HfNiAl in P-62m, (10-10) surface, 5.9 Å film; GGA-PBEsol; density of states within about 0.2 eV of the Fermi level: 0.892 states/eV per atom
Rh$_2$FeGe(100) surface in I4/mmm, #139, 4.0 Å slab; r²SCAN; net magnetic moment: 1.1 μB/atom